{"compound": "orthorhombic Ni5Pd3Cu4Sn4", "space_group": "Pmmm", "method": "PBEsol", "calculated energy band gap [eV]": 0.00}
{"compound": "tetragonal Sr2Cu2CoO2S2(100)", "space_group": "I4/mmm", "system": "d_slab = 7.6 Å", "method": "PBEsol", "calculated energy band gap [eV]": 0.00}
{"compound": "trigonal FrAgSnCl6", "space_group": "P312", "method": "HSE06", "calculated energy band gap [eV]": 3.46}
{"compound": "tetragonal HfTi2Si2(101)", "space_group": "P4/mbm", "system": "d_slab = 6.0 Å", "method": "PBEsol", "calculated energy band gap [eV]": 0.00}
{"compound": "trigonal RaIrPtO6", "space_group": "P312", "method": "HSE06", "calculated energy band gap [eV]": 0.99}
{"compound": "orthorhombic YPd3Au4", "space_group": "Immm", "method": "PBEsol", "calculated energy band gap [eV]": 0.00}
{"compound": "monoclinic Rb2HOCl(100)", "space_group": "P21/m", "system": "d_slab = 12.5 Å", "method": "sX-LDA", "calculated energy band gap [eV]": 4.39}
{"compound": "Hf3ZrBi2P2", "space_group": "P3m1", "system": "(11-20) surface, 7.6 Å film", "method": "HSEsol", "calculated energy band gap [eV]": 0.00}
{"compound": "monoclinic In2AlTeSe2", "space_group": "Cm", "method": "HSE06+D3", "calculated energy band gap [eV]": 1.56}
{"compound": "tetragonal Pd4Cu5(100)", "space_group": "I4/mmm", "system": "d_slab = 8.0 Å", "method": "HISS", "calculated energy band gap [eV]": 0.00}
{"compound": "tetragonal ordered TlBr0.8I0.2", "space_group": "I4/mmm", "method": "PBEsol", "calculated energy band gap [eV]": 1.48}
{"compound": "tetragonal YNi2Al2(100)", "space_group": "I4/mmm", "system": "d_slab = 8.1 Å", "method": "optPBE-vdW", "calculated energy band gap [eV]": 0.00}
{"compound": "AuCu2Zn", "system": "(110) slab, film thickness ca. 9 Å, Miller indices {101} referred to the underlying tetragonal lattice", "method": "r2SCAN", "calculated energy band gap [eV]": 0.00}
{"compound": "monoclinic TaNbNi2Al4(010)", "space_group": "Cm", "system": "d_slab = 9.4 Å", "method": "HSE06", "calculated energy band gap [eV]": 0.00}
{"compound": "cubic CaAuAgIn(110)", "space_group": "F-43m", "system": "d_slab = 4.9 Å", "method": "SG4", "calculated energy band gap [eV]": 0.00}
{"compound": "Cd4ZnSeTe4", "space_group": "R3m", "system": "(11-20) surface, 8.9 Å film", "method": "r2SCAN", "calculated energy band gap [eV]": 1.81}